Computed values

| formula | system | method | remark | average interatomic distance in the bonds that stretch [Å] |
|---|---|---|---|---|
| amorphous SiO2 with 4.1 OH per nm² | band of the Si-O stretch of O bonded to Hf and Si (mixed with the motion of the slab's own bonds; Hf-O stretch of O bonded to Hf and Si; one mode per cell) at the reacting site after the step O-H* + HfCl4 → O-HfCl3* + HCl, 1.5 nm² cell | DFT-PBEsol | one small patch, and a learned potential made the glass; the product may have lower forms | 1.599 |